Calculated properties

With PET-OMat-S (machine-learned potential), we obtain for a neutral Pb vacancy in KPb2 (Fd-3m) (24-atom cell, K-rich) an E_form of 0.16 eV.
Calculations on a P-for-S substitution in KAuS (Cmcm) (site fraction 1/8) with r2SCAN yield a lattice parameter along the a axis of 6.349 Å, a b-axis lattice constant of 7.861 Å, a unit cell dimension c of 6.672 Å, an average bond length at the dopant site (2 nearest neighbors) of 2.294 Å and a volumetric strain based on volume per atom of 0.617 %.